| Formula | Space group | Case | Method | Mean density of states in a window of roughly ±0.4 eV centred on EF [states/eV per atom] |
|---|---|---|---|---|
| rhombohedral Li3Ga2 | R-3m, No. 166 | neutral gallium vacancy defect, simulation box of 35 atoms | PBEsol | 0.249 |
| ordered Ta0.5Nb0.5SSe | - | neutral selenium antisite on the sulfur site in a sheet, simulation box of 36 atoms | PBEsol | 0.496 |